{"compound": "half-Heusler TiNiSi", "method": "PBE", "directionally averaged hole effective mass (harmonic mean) [m_e]": 1.118}
{"compound": "BaSrTiSnO₆", "space_group": "I4̄, #82", "method": "r²SCAN", "remark": "doubtful", "directionally averaged hole effective mass (harmonic mean) [m_e]": 1.186}
{"compound": "ScSnGeSbSe5", "space_group": "P3m1", "method": "rVV10", "directionally averaged hole effective mass (harmonic mean) [m_e]": 0.466, "VRH shear modulus G [GPa]": 24.55, "E_VRH [GPa]": 62.26, "elastic stiffness c11 [GPa]": 85.77, "elastic stiffness c12 [GPa]": 28.09, "elastic stiffness c13 [GPa]": 27.82}
{"compound": "PbSiCS", "space_group": "R3m", "system": "sheet, 2 layers", "method": "PBE+D3(BJ)", "directionally averaged hole effective mass (harmonic mean) [m_e]": 0.457}
{"compound": "BiSbS₃", "space_group": "Cm, #8", "system": "nanosheet, 2-layer-thick film", "method": "LDA", "directionally averaged hole effective mass (harmonic mean) [m_e]": 3.972}
{"compound": "ScSbSe₂Te", "space_group": "R3m, #160", "system": "nanosheet, 1L nanosheet", "method": "r²SCAN", "directionally averaged hole effective mass (harmonic mean) [m_e]": 0.288}
{"compound": "NiTiCl₆", "space_group": "R3, #146", "system": "nanosheet, 1L nanosheet", "method": "rev-vdW-DF2", "remark": "doubtful", "directionally averaged hole effective mass (harmonic mean) [m_e]": 4.103}
{"compound": "NaLiTaNbO₆", "space_group": "R3, #146", "method": "PBE", "directionally averaged hole effective mass (harmonic mean) [m_e]": 2.934, "VRH shear modulus G [GPa]": 54.31, "E_VRH [GPa]": 138.1, "elastic stiffness c11 [GPa]": 184.3, "elastic stiffness c12 [GPa]": 50.78, "elastic stiffness c13 [GPa]": 58.58}
{"compound": "ordered Mo₀.₂₅W₀.₇₅S₃", "space_group": "P4, #75", "method": "rev-vdW-DF2", "directionally averaged hole effective mass (harmonic mean) [m_e]": 3.033}
{"compound": "SrCaBr3Cl", "space_group": "R3m", "method": "rev-vdW-DF2", "directionally averaged hole effective mass (harmonic mean) [m_e]": 0.875}
{"compound": "Sn5ZnO6", "space_group": "Pm", "system": "sheet, 1 layer", "method": "r²SCAN", "directionally averaged hole effective mass (harmonic mean) [m_e]": 2.440}
{"compound": "CsRbNaScF₆", "space_group": "F4̄3m, #216", "method": "PBEsol", "remark": "doubtful", "directionally averaged hole effective mass (harmonic mean) [m_e]": 8.570}
{"compound": "BiSbSTe₂", "space_group": "R3m, #160", "method": "MS2", "directionally averaged hole effective mass (harmonic mean) [m_e]": 0.148}
{"compound": "ScGaGeSiO7", "space_group": "P1", "method": "PBEsol", "remark": "doubtful", "directionally averaged hole effective mass (harmonic mean) [m_e]": 2.952}
{"compound": "Sc₃AlGa₂N₆", "space_group": "C2/m, #12", "method": "RPBE", "directionally averaged hole effective mass (harmonic mean) [m_e]": 0.273}
{"compound": "LaScTe₃", "space_group": "P3m1, #156", "method": "PBE+D3(BJ)", "remark": "doubtful", "directionally averaged hole effective mass (harmonic mean) [m_e]": 0.842}
{"compound": "CaBiS₂F", "space_group": "P4/nmm, #129", "system": "nanosheet, 2-layer-thick film", "method": "PBEsol+D3(BJ)", "directionally averaged hole effective mass (harmonic mean) [m_e]": 0.083}
{"compound": "ZrSi₂O₆", "space_group": "C222, #21", "method": "PBE", "remark": "doubtful", "directionally averaged hole effective mass (harmonic mean) [m_e]": 1.892}
{"compound": "hexagonal gallium(II) sulfide", "system": "nanosheet, 2-layer-thick film", "method": "LDA", "remark": "doubtful", "directionally averaged hole effective mass (harmonic mean) [m_e]": 4.037}
{"compound": "K3TlCl4", "space_group": "Pm-3m", "method": "PBEsol", "directionally averaged hole effective mass (harmonic mean) [m_e]": 0.372, "VRH shear modulus G [GPa]": 10.70, "E_VRH [GPa]": 27.84, "largest normal-mode wavenumber at the simulation cell's Brillouin-zone center [1/cm]": 149.2, "energy relative to the composition-weighted average of KCl and TlCl in their Fm3̄m forms [meV/atom]": -5.675, "VRH Poisson's ratio": 0.301}
{"compound": "ordered GaTe₀.₅Se₀.₅", "space_group": "P3̄m1, #164", "method": "LDA", "remark": "doubtful: the gap is so narrow that the bands may be inverted", "directionally averaged hole effective mass (harmonic mean) [m_e]": 0.074}
{"compound": "TlTiPSe₅", "space_group": "C2/m, #12", "method": "AM05", "directionally averaged hole effective mass (harmonic mean) [m_e]": 1.000}
{"compound": "Zn₂Al₃CrS₈", "space_group": "R3̄m, #166", "method": "PBE", "directionally averaged hole effective mass (harmonic mean) [m_e]": 1.342, "VRH shear modulus G [GPa]": 45.31, "E_VRH [GPa]": 115.6, "largest normal-mode wavenumber at the simulation cell's Brillouin-zone center [1/cm]": 423.6, "highest spin magnetic moment among all atomic sites [μ_B]": 2.641, "energy relative to the composition-weighted average of ZnCr₂S₄ and ZnAl₂S₄ in their I41/amd forms [meV/atom]": -2.914}
{"compound": "BN", "space_group": "P-6m2", "system": "sheet, 1 layer", "method": "PW91", "directionally averaged hole effective mass (harmonic mean) [m_e]": 0.646}
{"compound": "Ge₂Sb₂Se₅", "space_group": "P3̄m1, #164", "method": "LDA", "remark": "doubtful: the gap is so narrow that the bands may be inverted", "directionally averaged hole effective mass (harmonic mean) [m_e]": 0.192}
{"compound": "ScGe2SbSe5", "space_group": "P3m1", "system": "sheet, 1 layer", "method": "rev-vdW-DF2", "remark": "doubtful", "directionally averaged hole effective mass (harmonic mean) [m_e]": 0.281}
{"compound": "spinel magnesium indium oxide", "space_group": "Fd3̄m, #227", "method": "revPBE+D3(BJ)", "remark": "doubtful", "directionally averaged hole effective mass (harmonic mean) [m_e]": 1.490}
{"compound": "α-platinum dioxide", "space_group": "P3̄m1, #164", "system": "nanosheet, 2-layer-thick film", "method": "rev-vdW-DF2", "directionally averaged hole effective mass (harmonic mean) [m_e]": 2.132}
{"compound": "Mo₂WSe₃Te₃", "space_group": "Cm, #8", "method": "PBE+D3(BJ)", "directionally averaged hole effective mass (harmonic mean) [m_e]": 1.215, "energy relative to the composition-weighted average of MoSeTe and WSeTe in their R3m forms [meV/atom]": -1.830}
{"compound": "BeZn₂S₃", "space_group": "P3m1, #156", "method": "LDA", "directionally averaged hole effective mass (harmonic mean) [m_e]": 0.419}
{"compound": "SnGeSSe", "space_group": "P21/m", "method": "rev-vdW-DF2", "directionally averaged hole effective mass (harmonic mean) [m_e]": 0.278}
{"compound": "Sn2AsBr", "space_group": "Pmn21", "method": "rev-vdW-DF2", "remark": "doubtful: the gap is so narrow that the bands may be inverted", "directionally averaged hole effective mass (harmonic mean) [m_e]": 0.316}